Computed values

Calculations on CuCrO2 (copper(I) chromite) in P6_3/mmc with r2SCAN+U yield a G-modulus of 57 GPa and a Young's modulus of 155 GPa.

Calculations on Zr2Si3Sb in Cmcm with DFT (r2SCAN) yield a mass density of 5.81 g cm⁻³, a decomposition energy ΔEd (compound minus competing phases) of 4 meV/atom, an atomization energy per atom of 5.30 eV atom⁻¹ and a DOS at the Fermi level of 0.23 per eV per atom.

With r2SCAN+rVV10, we obtain for Rb2CoSe2 (rubidium cobalt selenide) in Ibam a cell volume per atom of 31 A^3/atom.

With r2SCAN+rVV10, we obtain for Pr12In5As9 (praseodymium indium arsenide) in P31m a cell volume per atom of 28 A^3/atom.

Calculations on PbZrO4 in P2/c with DFT (r2SCAN) yield a cell volume per atom of 13 A^3/atom.

Calculations on CoTe2 in P-3m1 with r2SCAN+rVV10 yield a heat of formation of -0.2 eV atom⁻¹. Experimentally, CoTe2 (Pnnm) has a formation enthalpy of -19.5 kcal/mol (measured at 603-723 K, corrected to 298 K with estimated heat capacity change, emf cell).

Calculations on a neutral nitrogen vacancy in MgBe10C4N2 in R-3m (N-rich conditions) with DFT (r2SCAN) yield a defect formation enthalpy ΔHf of 5.9 eV.

With r2SCAN+rVV10, we obtain for a neutral Ag vacancy in Ag2ZnSnTe2S2 in Fmm2 a total magnetic moment change ΔM upon vacancy formation of 0.00 μ_B.